Computed values

## SrZn2P2 in No. 164, under an applied pressure of 12 GPa
DFT-PBEsol results
hole mass (harmonic mean over directions): 0.209 m_e

## AgZnGaS3 in No. 8
vdW-DF3-opt1 results
remark: doubtful
hole mass (harmonic mean over directions): 1.069 m_e

## In2Te5 in I4/m
MGGAC results
hole mass (harmonic mean over directions): 0.584 m_e

## CsK3Ag2Sb2 in No. 6
DFT-PBEsol results
remark: doubtful
hole mass (harmonic mean over directions): 2.555 m_e

## RbTlCuAuI4 in C2
rev-vdW-DF2 results
hole mass (harmonic mean over directions): 1.769 m_e
shear modulus (Hill average): 3.96 GPa
Young's modulus (Hill average): 10.70 GPa
highest zone-centre vibration of the computed cell: 237.3 cm⁻¹
Poisson's ratio (Hill average): 0.349
longitudinal speed of sound in a polycrystal: 1.740 km/s

## Mg3Hf2ZrIr3Al3 in Imm2
DFT-PBEsol results
remark: doubtful
hole mass (harmonic mean over directions): 0.625 m_e

## YInSbAsO8 in No. 119
TASK results
hole mass (harmonic mean over directions): 1.915 m_e

## Ag2SrGeCl6 in R3
r2SCAN+rVV10+SOC results
remark: doubtful
hole mass (harmonic mean over directions): 1.978 m_e

## Lu4S4TeSe in C2/m
HLE17 results
hole mass (harmonic mean over directions): 1.294 m_e

## BaPdBi2O6 in No. 146
BEEF-vdW results
hole mass (harmonic mean over directions): 1.238 m_e

## SrHOI in P63mc
r2SCAN+D4 results
hole mass (harmonic mean over directions): 0.879 m_e

## K3Ag2AuCl6 in C2/m
HLE16 results
remark: doubtful
hole mass (harmonic mean over directions): 3.845 m_e

## LaNiSb in No. 216
DFT-PBEsol results
hole mass (harmonic mean over directions): 0.261 m_e
shear modulus (Hill average): 41.74 GPa
Young's modulus (Hill average): 108.3 GPa
elastic constant C11: 197.4 GPa
elastic constant C12: 35.08 GPa

## BeAg2SiS4 in No. 121
DFT-PBEsol results
remark: doubtful
hole mass (harmonic mean over directions): 0.474 m_e

## BaSiCl4F2 in I4/mmm
AM05 results
remark: doubtful
hole mass (harmonic mean over directions): 2.901 m_e

## TiSiO4 (titanium orthosilicate) in No. 65
DFT (LDA) results
hole mass (harmonic mean over directions): 1.766 m_e